{"formula": "columbite MgNb2O6", "xc": "r2SCAN with HSE06 band edges", "p-type pinning energy E_pin(p) − E_VBM [eV]": 2.13}
{"formula": "double perovskite Ba2TmNbO6", "xc": "r2SCAN with HSE06 band edges", "remark": "only lower bounds", "p-type pinning energy E_pin(p) − E_VBM [eV]": 1.20, "n-type doping limit below the CBM [eV]": -0.15}
{"formula": "tetragonal Ba2MgSi2O7", "xc": "r2SCAN with HSE06 band edges", "remark": "only lower bounds", "p-type pinning energy E_pin(p) − E_VBM [eV]": 1.18}
{"formula": "ZnInAsTe", "sg": "R3m, rhombohedral", "xc": "r2SCAN+rVV10 with HSE06 band edges", "p-type pinning energy E_pin(p) − E_VBM [eV]": 0.08, "n-type doping limit below the CBM [eV]": -0.22}